crystal	symmetry	theory	free-carrier plasma energy without interband screening [eV]	unscreened plasma energy (minimum over polarisation directions) [eV]	lowest volume plasmon energy E<sub>p</sub> [eV]	plasmonic quality factor −ε<sub>1</sub>/ε<sub>2</sub> at 633 nm	absorptance averaged over the solar spectrum in the opaque limit [%]	luminous transmittance of a 10 nm thick film [%]
PtIr<sub>2</sub>Mg<sub>6</sub>	P-3m1	r²SCAN	4.73	4.05	14.65	0.36	39	31